Formula	Symmetry	System	Theory	Remark	Energy of substitution [eV]
orthorhombic LaTa2N4	Cmcm	Hf-for-La substitution (Hf(La)), site fraction 1/6	HSE06 hybrid DFT	-	0.7
Bi2WO6	P42/mnm	F substituting for O (2-fold site), 1 in 24	r2SCAN+D3(BJ)	-	-0.5
triclinic In3GaPSb3	P1	Sn-for-P substitution (Sn(P)), site fraction 1/4	PET-OMat-S+D3(BJ) (machine-learned potential)	-	0.8
Ca2Ta2O7	Fd-3m	Ag substituting for Ta, 1 in 8	optB88-vdW	doubtful: it includes the strain energy of another functional's geometry	12.3
hexagonal SrRh6As4	P-6m2	Sn-for-As substitution (Sn(As)) (9-fold site), site fraction 1/12	r2SCAN+SOC	doubtful: it includes the strain energy of another functional's geometry	0.4
orthorhombic Ba3Ir4Ge16	Fmmm	Y-for-Ba substitution (Y(Ba)) (18-fold site), site fraction 1/6	r2SCAN meta-GGA	-	0.7
trigonal HgZn5S5Se	P3m1	P-for-S substitution (P(S)) (site 5 of 5), site fraction 1/20	vdW-DF2	doubtful: it includes the strain energy of another functional's geometry	2.2
Heusler TaCo2Al	-	Ir-for-Co substitution (Ir(Co)), site fraction 1/16	GGA-PBEsol	-	-0.2